Simulation summary

Task: estimate the r2SCAN meta-GGA result for Ga5N3SeS2 (Pmm2, no. 25).
Answer: reflectivity at 589 nm 20.97 %, refractive index n (λ = 589 nm) 2.684, extinction coefficient κ (λ = 589 nm) 0.110, refractive index n (λ = 193 nm) 2.686 and extinction coefficient κ (λ = 193 nm) 1.832

Task: estimate the HSE06 hybrid DFT result for the (100) surface of Sr2CuCrO3S (P4/nmm) (3.9 Å film).
Answer: surface energy σ 0.86 J/m2